{"formula": "D022 NbAl3 (1 0 0)", "case": "t_film = 7.6 Å", "xc": "rev-vdW-DF2", "workfunction [eV]": 4.5}
{"formula": "Mg1 Pb3 S2 Se2", "sg": "No. 25", "case": "v_Pb^0 defect (site 1 of 3), 32-atom supercell, referenced to the pure elements", "xc": "LDA", "remark": "doubtful: it includes the strain energy of another functional's geometry", "defect formation enthalpy ΔHf [eV]": 2.7}
{"formula": "Na2 Se3 Zr1", "sg": "No. 12", "case": "Ca_Na defect (site 1 of 3), 1 in every 12 substituted", "xc": "PBEsol", "remark": "doubtful", "substitution energy E_sub [eV]": -1.3}
{"formula": "CsScS2", "sg": "P63/mmc", "case": "(11-20) surface, 7.7 Å film", "xc": "r2SCAN+rVV10", "VBM depth below vacuum [eV]": 4.4}
{"formula": "Ba2Pt6GaAs", "sg": "R-3m", "case": "(11-20) surface, 13.4 Å film", "xc": "BEEF-vdW", "D(E) averaged from about 0.2 eV below to about 0.2 eV above EF [states/eV per atom]": 0.459}
{"formula": "Au6 Pd1", "sg": "No. 123", "case": "Pd_i^0 defect, 28-site supercell, μ_Au at the Au-rich limit", "xc": "TM", "remark": "doubtful: it includes the strain energy of another functional's geometry", "defect formation enthalpy ΔHf [eV]": -1.7}
{"formula": "Ag1 Cu8 In3", "sg": "No. 156", "case": "v_Cu^0 defect (site 4 of 4), 36-atom supercell", "xc": "HSE06", "D(E) averaged from about 0.4 eV below to about 0.4 eV above EF [states/eV per atom]": 0.262}
{"formula": "InAl7N8", "sg": "Pm", "case": "P substituting for N (site 2 of 8), 1 in 16", "xc": "DD-r2SCANH", "calculated width of the largest electronic gap close to EF [eV]": 3.962, "calculated E_LUMO − E_HOMO [eV]": 3.962}
{"formula": "Cu1 Sc1 Zr4 (1 1 0)", "sg": "No. 123", "case": "t_film = 8.9 Å", "xc": "r²SCAN", "workfunction [eV]": 3.6}
{"formula": "δ′-Ti2N", "case": "Rh_Ti defect, 1 in every 20 substituted", "xc": "PBEsol", "D(E) averaged from about 0.4 eV below to about 0.4 eV above EF [states/eV per atom]": 0.572}
{"formula": "Al2 In2 P1 Sb3", "sg": "No. 6", "case": "Sn_Sb defect (site 1 of 3), 1 in every 12 substituted", "xc": "optB86b-vdW", "remark": "doubtful: it includes the strain energy of another functional's geometry", "substitution energy E_sub [eV]": 0.6}
{"formula": "Ti2GaC MAX phase", "sg": "P63/mmc", "case": "Sn substituting for Ga, 1 in 8", "xc": "MS1", "D(E) averaged from about 0.4 eV below to about 0.4 eV above EF [states/eV per atom]": 0.337}
{"formula": "Cs2 I5 Li3", "sg": "No. 12", "case": "Te_I defect (3-fold site), 6.67% Te doping", "xc": "PBEsol", "total magnetic moment per cell [Bohr magnetons]": 1, "maximum local spin moment [Bohr magnetons]": 0.442}
{"formula": "purple plague (AuAl2)", "sg": "No. 225", "case": "Sn_Au defect, 1 in every 16 substituted", "xc": "HSE06", "remark": "doubtful", "substitution energy E_sub [eV]": 1.5}
{"formula": "CoAl", "sg": "P213", "xc": "PBEsol+SOC", "D(E) averaged from about 0.4 eV below to about 0.4 eV above EF [states/eV per atom]": 0.951}
{"formula": "Mg2 O6 Ti1 Zr1", "sg": "No. 146", "xc": "SevenNet-0+D3(BJ) (machine-learned potential)", "vt (polycrystal) [km/s]": 4.204, "Debye characteristic temperature from elastic data [K]": 629.0}